Computed values

A (11-20) slab of Br2Li4NNa (R-3m, #166) (film thickness 9.5 Å) was studied in r²SCAN+D3(BJ)-ATM, where its surface energy σ equals 0.46 J m-2.

Within DFT (r2SCAN), a (11-20) slab of Pt-Ni-Sn compound Pt2Ni3Sn4 (P3m1, #156) (film thickness 8.3 Å) is found to have a surface energy σ of 1.20 J m-2.

Within DFT-PBEsol, a (110) slab of Pb2S3Se3Sn4 (P2/m, #10) (film thickness 10.8 Å) is found to have a surface energy σ of 0.39 J m-2.

A (11-20) slab of Mo2AlC (molybdenum aluminum carbide) (R3m, #160) (film thickness 6.0 Å) was studied in DFT (r2SCAN), where its surface energy σ equals 2.60 J m-2.

The (110) surface of ScPtSn (F-43m) (11.2 Å film) was studied in PET-OMat-S (machine-learned potential), where its surface energy σ equals 1.09 J m-2.

Within DFT (r2SCAN), a (001) slab of CaRhP (calcium rhodium phosphide) (P2_13, #198) (film thickness 9.2 Å) is found to have a surface energy σ of 1.39 J m-2.

A (100) slab of MgZnO2 (magnesium zinc oxide) (Pmma, #51) (film thickness 6.4 Å) was studied in r²SCAN+D4, where its surface energy σ equals 1.11 J m-2.

Within hybrid DFT (HSE06), a (001) slab of Ti-Rh-Pt compound Ti3Rh2Pt2 (C2/m, #12) (film thickness 6.3 Å) (remark: doubtful: it includes the strain energy of another functional's geometry) is found to have a surface energy σ of 2.07 J m-2.

Within DFT (r2SCAN), a (001) slab of HfNi4P2 (hafnium nickel phosphide) (P4_2/mnm, #136) (film thickness 3.5 Å) is found to have a surface energy σ of 2.04 J m-2.

A (111) slab of Rb2ReI6 (rubidium rhenium iodide) (Fm-3m, #225) (film thickness 6.5 Å) was studied in DFT (r2SCAN) (remark: not the ground state), where its surface energy σ equals 0.06 J m-2.

A (110) slab of Pb3SnSe4 (lead tin selenide) (P4/mmm, #123) (film thickness 9.1 Å) was studied in DFT-PBEsol (remark: doubtful), where its surface energy σ equals 0.25 J m-2.

Within PET-OMat-S+D3(BJ) (machine-learned potential), a (100) slab of BaSrSi (barium strontium silicide) (Pnma, #62) (film thickness 12.6 Å) is found to have a surface energy σ of 0.60 J m-2.

A (100) slab of HfNi2Si2 (hafnium nickel silicide) (P4/nmm, #129) (film thickness 3.7 Å) was studied in vdW-DF2 (remark: doubtful: it includes the strain energy of another functional's geometry), where its surface energy σ equals 1.33 J m-2.

Within hybrid DFT (HSE06), a (10-10) slab of AsHf2P (R-3m, #166) (film thickness 6.4 Å) (remark: doubtful: it includes the strain energy of another functional's geometry) is found to have a surface energy σ of 1.52 J m-2.

The (0001) surface of Ti4Ir3 (P63/m) (11.0 Å film) was studied in DFT (r2SCAN), where its surface energy σ equals 2.35 J m-2.

A (001) slab of magnesium orthogermanate (Fddd, #70) (film thickness 5.4 Å) was studied in r²SCAN+D3(BJ)-ATM, where its surface energy σ equals 1.20 J m-2.